DFT results

When Sc3CrS6 in R-3, no. 148 is calculated with r²SCAN + SOC, the μ_orb of Cr (spins ∥ c) is -0.019 μB and the chromium orbital moment m_orb for S ∥ a is -0.017 μB.
We ran HSE06 + SOC on Ba3AsN in C2/m and found that its thermopower of the undoped material at 900 K assuming DOS-proportional scattering is 428 μV/K.